Simulation summary

Crystal; Symmetry; System; Method; Remark; Result; experimental value
Hf₂CSn MAX phase; P6₃/mmc, hexagonal; -; DFT-LDA; -; average DOS within approximately ±0.4 eV of the Fermi level 0.358 states/eV per atom; -
Ni1 W1; -; (110) surface slab, approximately 9 Å thick, with Ru on the outermost W sites; DFT (PBE); -; average DOS within approximately ±0.2 eV of the Fermi level 1.052 states/eV per atom; -
C1 Hf2 N3 Zr2; R3̄m, rhombohedral; neutral C vacancy defect (Vac_{C}), 32 atoms/cell; r2SCAN meta-GGA; -; "mean outward relaxation of the nearest neighbours around the defect 0.064 Å; maximum change in position of a host atom 0.064 Å"; -
Ge1 Ni1 Pt1 Si1; Pmm2, orthorhombic; (110) surface plane, 9.5 Å thick film; WC; -; average DOS within approximately ±0.2 eV of the Fermi level 0.234 states/eV per atom; -
Co1 Cu4; C2/m, monoclinic; (100) surface plane, 14.6 Å thick film; DFT (PBE); -; "average DOS within approximately ±0.2 eV of the Fermi level 0.743 states/eV per atom; DOS spin polarization near EF -54.48 %; largest on-site spin moment 1.562 Bohr magnetons"; -
Hf3Zr2N5; R-3m; neutral N vacancy (site 1 of 3), 30-atom cell, from the pure elements; DFT (PBEsol); -; defect formation enthalpy ΔHf 3.52 eV; -
bct carbon; I4/mmm, tetragonal; (101) surface plane, film thickness: 6.5 Å, termination: H; DFT (PBE); -; electron affinity 0.96 eV; -
Co1 Ge1 Ni1 Si1; P2₁, monoclinic; (001) surface plane, 9.2 Å thick film; DFT (PBEsol); -; work function 4.55 eV; -
Mo2 S3 Te1; -; 2D form; DFT-LDA; -; reciprocal of the direction-averaged inverse hole effective mass 1.490 m_e; -
EuB6; Pm-3m; (110) surface, 8.8 Å film; DFT (PBEsol); -; γ_surf 3.15 J/m^2; -
C2 N1 Ta1 Zr2; I4/mmm, tetragonal; neutral N vacancy defect (Vac_{N}), 30 atoms/cell; DFT (PBEsol); -; average DOS within approximately ±0.4 eV of the Fermi level 0.272 states/eV per atom; -
V2 Zr1; I4₁/amd, tetragonal; at a (001) biaxial strain of -1.2%; DFT (PBEsol); -; average DOS within approximately ±0.4 eV of the Fermi level 1.752 states/eV per atom; -
CaMgCr4O8; F-43m; -; rigid-ion Morse (force field); not the ground state; bulk elastic modulus 172 GPa; -
As1 Ga4 P3; R3̄m, rhombohedral; Si replacing As (Si_{As}), 1 of 4 replaced; vdW-DF2; -; "calculated widest band gap in the vicinity of the Fermi level 0.488 eV; calculated energy gap between occupied and unoccupied states 0.000 eV"; GaP0.75As0.25 (alloy, F-43m): band gap = 2.12 eV (300 K, indirect, single-crystal epitaxial film, optical measurement)
Ca1 Ga2; P6₃/mmc, hexagonal; (101̄0) surface plane, 3.9 Å thick film; DFT (PBE); -; average DOS within approximately ±0.2 eV of the Fermi level 0.718 states/eV per atom; -
HfTa; R-3m; (11-20) surface, 10.6 Å film; r2SCAN meta-GGA; doubtful: it includes the strain energy of another functional's geometry; γ_surf 2.08 J/m^2; -
La2 Lu1 O6 Sc1; R3, rhombohedral; -; r2SCAN meta-GGA; -; average volume per atom 16.2 Å^3/atom; -
Pt1 Ru2; Immm, orthorhombic; (001) surface plane, 8.2 Å thick film; DFT (PBE); -; average DOS within approximately ±0.2 eV of the Fermi level 1.600 states/eV per atom; -
Mo3 Se8 W1; P6̄m2, hexagonal; neutral Se vacancy defect (Vac_{Se}) (site 3 of 4), 36-atom host supercell, chemical potentials taken from the elemental phases; r²SCAN+D3(BJ); -; defect formation enthalpy ΔHf 3.20 eV; -
Hf2SnS6; C2/m; -; r2SCAN meta-GGA; -; conduction-band effective mass 0.60 m_e; -
hafnium titanate; P4/nbm, tetragonal; -; DFT (PBEsol); -; "density 7.859 g/cm3; average nearest-neighbor distance ⟨dNN⟩ 1.916 Å; lattice parameter a 5.028 Å; unit-cell parameter c 4.854 Å; mean nearest-neighbour (NN) distance of titanium for a coordination number of 4 1.865 Å"; HfTiO4 (Pbcn): density = 7.21 g/cm³
hcp hafnium; -; (101̄0) surface plane, 13.7 Å thick film; DFT (PBEsol); -; work function 3.98 eV; Hf (P63/mmc): work function = 3.6 eV (Richardson value, thermionic emission)
Al3SbAs2; P3m1; (11-20) surface, 6.3 Å film; DFT (PBE); -; γ_surf 0.63 J/m^2; -
rhombohedral bismuth; -; (101̄1) surface plane, 11.1 Å thick film; DFT (PBE); -; γ_surf 0.30 J/m^2; Bi (phase not stated): mean surface energy = 0.5 J/m² (513 K)